First-principles data

According to r²SCAN-D4//PBE0-D3(BJ), the gas-phase reaction InH2F → InH + HF (remark: not checked against measurements) has a ΔH^‡(298 K), single step of 161.5 kJ/mol.
According to ωB97M-V//ωB97X-D3(BJ), MoHCl⁻ formation by gas-phase elimination of atomic Cl from MoHCl2⁻ (remark: not checked against measurements) has a dissociation energy at 0 K of 4.64 eV.
At the PBEsol + defect scattering theory level, Cl on Si's site in ZrSi2 (Cmcm) (the 4c Si site whose nearest neighbor is Si at 2.39 Å) (remark: not checked against measurements) shows a direction-averaged residual resistivity per atomic percent in the dilute limit of 23.9 μΩ cm per at.%.
According to transition-state theory on r²SCAN+rVV10, the reaction Mo(CO)6 → Mo(CO)5* + CO at a full inhibitor layer of butylamine (bound by BuNH2 → C4H11N*; 1.7 per nm²) on amorphous Si3N4 surface with 4.3 NH2 nm⁻² and 4.3 NH nm⁻² (cell footprint 1.16 nm², gas pressure set to 10 Pa) (remark: not checked against measurements; its edge-sharing tetrahedra may be unusually reactive; one patch of a glass that a learned potential made; the reference layer relaxed to a lower form; the slab has a lower form; with estimated vibrations) has a log10 of net reaction events per site per second at 150 °C, disregarding competing reactions of -6.4, a log10 of net reaction events per site per second at 250 °C, disregarding competing reactions of -5.2 and a log10 of net reaction events per site per second at 350 °C, disregarding competing reactions of -4.4.
According to RPBE, molybdenum atom replacing ruthenium at the Σ3 [1-10](112) symmetric tilt grain boundary in RuAl of CsCl type (0.87 nm² per solute atom) (remark: not checked against measurements) has a segregation energy at the most stable site, relative to a substitutional site in bulk RuAl (negative = favorable segregation) of -0.63 eV.
At the HSE06-D3(BJ)//r²SCAN+rVV10 with a ωB97M-V cluster correction level, the etch step (*O)3Si(CF3) + HCl(g) → (*O)2SiCl(CF3) + *OH (HCl breaking the Si-O back bond) on OH-terminated SiO2(101) (α-cristobalite, single silanols, 4.9 OH nm⁻²) (cell area 1.63 nm²) (remark: r2SCAN+rVV10 missed its lab check on barriers) shows a ΔE‡ relative to the adsorbed reactants of 1.72 eV, a transition state energy ETS referenced to the free reactants of 1.33 eV and a ΔE‡_rev of 1.03 eV.
At the one-shot HSE06 on r²SCAN+rVV10 orbitals and geometries level, a vacuum-separated ZrO2 (001) slab containing 6 cation planes and constructed from the non-centrosymmetric orthorhombic structure (space group Pca2_1) (polarization along c, 1 Cl⁻ adsorbed on the positive surface and 1 H⁺ on the negative surface per 27 Å² cell) (remark: not checked against measurements) shows a surface energy σ (mean of both faces, relative to the crystal and free HCl at 0 K) of 1.05 J m-2, a relative energy ΔE taking the bulk m-phase (P21/c) and isolated HCl at 0 K as zero of 354.3 meV per cation and a parent-crystal ΔE vs. bulk monoclinic (P21/c) of 62.4 meV per cation.
At the RPBE on rescaled PBEsol geometries level, the Ru impurity on the (100) surface of Cu (No. 225) (stepped (9 -1 1) surface without reconstruction, 11.4 Å terraces, steps parallel to [011], one first-layer Cu at the terrace center replaced by Ru for every 7.6 Å of step) (remark: relaxed with another moment than this method's) shows a magnetic moment on the Ru atom of 1.2 Bohr magnetons.
At the HSE06 ΔSCF on r²SCAN geometries level, a Ga atom (with a share of the trapped electrons; neighbours O at 1.86, 1.87 and 1.91 Å; nearest metal In at 2.64 Å; 2.85 Å from the defect) at interstitial H (charge -1; as a hydroxyl; nearest metals Zn at 2.7 Å, In at 2.8 Å, Ga at 2.8 Å, In at 3.0 Å and Zn at 3.1 Å) in amorphous InGaZnO4 of low density (5.24 g/cm³) (remark: not checked against measurements; a learned potential made the glass; metals trap two of the electrons, and in HSE06 such forms are almost never as stable as charge +1; includes a lasting rearrangement of the glass; without the cell's charged background, about 0.2 eV higher per unit of positive charge) shows a Ga 2p core-level shift (CLS) from the mean Ga binding energy in the pristine film of -0.61 eV.
According to harmonic transition-state theory on RPBE//rev-vdW-DF2, the reaction SiH4* → SiH3* + H* on Si-terminated TiSi(210) (axes b < c < a) has a lg(k_fwd/s⁻¹) at 200 °C of 10.9, a lg(k_fwd/s⁻¹) at 300 °C of 11.4, a lg(k_fwd/s⁻¹) at 400 °C of 11.7, a log10 of the reverse rate coefficient in s⁻¹ per surface site at 300 °C, for unit coverages of the reacting species of 11.3 and a base-10 logarithm of the reactive sticking coefficient at 300 °C of -1.1.
According to r²SCAN, a substitutional W impurity at the Al site (W_Al) in YAl3N4 (No. 8) (chemically ordered alloy, 2a site, 4 N neighbors, mean bond length 1.96 Å) (remark: the spin is unsure) has a no. of unpaired electrons for defect charge +3 of 0.0, a no. of unpaired electrons for defect charge +2 of 1, a no. of unpaired electrons for defect charge 0 of 1, a no. of unpaired electrons for defect charge -1 of 2, a W local moment for q = +2 (PAW sphere) of 0.43 Bohr magnetons and a W local moment for q = 0 (PAW sphere) of 0.66 Bohr magnetons.
At the r²SCAN level, Si substituting for Ti at the coincidence interface of C54 TiSi2(001) with Ta-terminated WC-type TaN(0001) (substituting for Ti 1.1 Å from the interface plane, one antisite atom per 1.38 nm², matched at 7:19 surface cells, rotated by 4.2°, TaN strained by -1.2% and -1.8%, with a the shortest axis and c the longest) (remark: not checked against measurements; an idealized interface, with no sites tried inside the TaN; the host has moments that may be an artifact) shows a solute binding energy relative to a substitutional site in bulk TiSi2, negative if bound of -2.60 eV.
According to r²SCAN-D4//ωB97X-D3(BJ), the reactant complex of the gas-phase reaction Al(CH3CH(CH3)O)(CH3)2 + Si(OCH3)(OSiH3)3 → Al(OSi(OSiH3)3)(CH3)2 + CH3CH(CH3)OCH3 (singlet; second reactant: a molecular model of a methoxy group; surface modeled: silica) (remark: not checked against measurements) has an enthalpy at 298 K with respect to the infinitely separated reactants of -97.0 kJ/mol.
According to HISS, a Si vacancy with added 3 H near the interface of HfO2/SiO2 on Si0.75Ge0.25(001) strained to Si (3.1 Å deep in Si0.75Ge0.25, from interface 1 at its top (001) face bordering SiO2) (remark: one site in one model; the defect moves or rebonds away from this site; an unsure charge correction; not checked against measurements) has a ΔE_rxn for passivation at EF = (EC + EV)/2 of Si0.75Ge0.25 (molecular H2 reservoir, negative = exothermic) of 0.43 eV.
According to r²SCAN+rVV10, Pca2₁ HfO2 with 25% Ti on the cation sites (zero stress, one Hf24Ti8O64 SQS supercell, coherent switching path through the t-phase) (remark: not checked against measurements; the tetragonal structure is no minimum here, so the path may pass by others) has a ferroelectric switching barrier of 51.4 meV per formula unit, an energy of the polarization-reversed state with respect to the starting state, for a fixed dopant arrangement of -7.5 meV per formula unit and a c-axis spontaneous polarization, half the polarization change on switching of 53.2 μC/cm².
At the ωB97M-V/SMD//B3LYP-D4 with no outer waters level, [Al(H2O)6]³⁺ + NCS⁻ ⇌ [Al(NCS)(H2O)5]²⁺ + H2O in water (ligand, in any protonation state: thiocyanate) (remark: this method missed its lab check; the method's mean absolute error on like measurements is 8.1 log units) shows a log10 of the complex formation constant at 25 °C of 7.3 and a standard molar Gibbs energy of reaction at 25 °C of -41.6 kJ/mol.